Calculations on the (001) surface of AlSiP3 [Pnma] (12.1 Å thick film) with DFT-LDA yield a CBM depth below vacuum of 4.9 eV. Calculations on a sheet of Zr3SSe5 [P31m] (number of layers: 1) with r²SCAN-L yield a CBM depth below vacuum of 5.0 eV. Calculations on a (001) film of In2HfO5 (about 11 Å thick, orientation given in the ordered crystal's axes, with gallium in place of the outermost indium) with N12-SX yield a CBM depth below vacuum of 3.9 eV. Calculations on the (11-20) surface of LiBaBi [P63/mmc] (7.5 Å thick film) with revTPSS yield a CBM depth below vacuum of 3.1 eV. Calculations on a sheet of In2Po5 [C2/m] (number of layers: 1) with TASK yield a CBM depth below vacuum of 3.2 eV. With r²SCAN, we obtain for the (11-20) surface of KCuCl2 [R-3m] (9.7 Å thick film) a CBM depth below vacuum of 1.9 eV. Calculations on the (110) surface of Mg2C [Fm-3m] (7.7 Å thick film) with TASK yield a CBM depth below vacuum of 2.7 eV. With HSE, we obtain for the (100) surface of LaTiAlGe2 [I-4m2] (4.1 Å thick film) (remark: doubtful: this k-mesh is coarse for a metal) a CBM depth below vacuum of 4.1 eV. Calculations on the (010) surface of In3NP2 [Imm2] (11.9 Å thick film) with GGA-PBEsol yield a CBM depth below vacuum of 5.1 eV. Calculations on a Br-on-I substitution (site 2 of 2) in a sheet of Bi2SSeI2 (1 out of 12) with r²SCAN+D3(BJ) (remark: doubtful) yield a CBM depth below vacuum of 4.4 eV. With r²SCAN, we obtain for the (110) surface of Cs2GeBr6 [Fm-3m] (11.3 Å thick film) a CBM depth below vacuum of 5.3 eV. With r²SCAN, we obtain for the (11-20) surface of Mg2Cd2Se3Te [R3m] (4.3 Å thick film) a CBM depth below vacuum of 3.3 eV.